Simulation summary

Within r2SCAN, substitutional Mn on a Ti site at the C54 TiSi₂(001)/bcc Ta(110) coincidence interface (one solute atom per 1.18 nm², matched at 6:15 surface cells, rotated by 10.7°, Ta strained by 1.6% and 0.2%, with a the shortest axis and c the longest) (remark: not checked against measurements; an idealized interface, with no sites tried inside the Ta; the conductor would break within itself first) is found to have a free-surface segregation energy from a substitutional site in bulk TiSi2 (negative if bound) (solute on the TiSi2 fracture surface) of -1.05 eV.